DFT results

| Formula | Case | Functional | Remark | Result |
|---|---|---|---|---|
| amorphous In-Ga-O with In:Ga = 3:1 | In atom (neighbours O at 2.12, 2.15, 2.21, 2.34, 2.48 and 2.61 Å; H at 1.87 Å; nearest metal In at 3.28 Å; 1.87 Å from the defect) at an O vacancy holding two H (charge 0; as two H on metals; the missing O was bonded to 3 In and 1 Ga; nearest metals In at 2.1 Å, Ga at 2.2 Å, In at 2.3 Å, In at 2.4 Å and In at 3.3 Å) | r²SCAN | such values missed their lab check, which had only other elements; a learned potential made the glass | ¹¹⁵In quadrupole coupling C_Q (eQV_zz/h) -225 MHz; EFG asymmetry parameter η 0.39 |
| O dangling bond (backed by two Hf) with Cl in place of the O near the interface of amorphous HfO2 on monolayer MoS2 | 1.2 Å into the amorphous HfO2 from interface 1 | HISS | one site in one model; shallow levels aren't counted | q (stable for all EF in the 1L-MoS2 gap) 0.00 e |
| hexagonal GaN | vacancy on the Ga sublattice complexed with a substitutional Si impurity at the Ga site, net spin 1 μB at charge +1 and 2 μB at charge 0 | HISS | the spin is unsure; may be a broken-symmetry spin state; such values missed their lab check | structural relaxation energy of the q = +1 state from the atomic positions of the q = 0 state 0.72 eV; Huang–Rhys factor in charge state +1, starting from the geometry of charge state 0 17; ħω_eff, charge state q = +1, along the +1/0 configuration coordinate 38 meV; structural relaxation energy of the q = 0 state from the atomic positions of the q = +1 state 0.72 eV; Huang–Rhys factor in charge state 0, starting from the geometry of charge state +1 16; ħω_eff, charge state q = 0, along the +1/0 configuration coordinate 39 meV |
| hydroxylated monoclinic HfO2(-111) surface with terminal and bridging OH densities of 2.3 and 2.3 nm⁻², respectively | reaction O-H* + RuCp2 → O-Ru(C5H5)* + CpH (first ligand exchange), 1.31 nm² cell | HSE06-D3(BJ)//r2SCAN+rVV10 | r2SCAN+rVV10 missed its lab check on barriers; the path ends above the lowest product, and the step's own rise may be far lower; the reference surface relaxed to a lower form | overall energy barrier including desorption (largest rise from any state to a later one) 3.10 eV |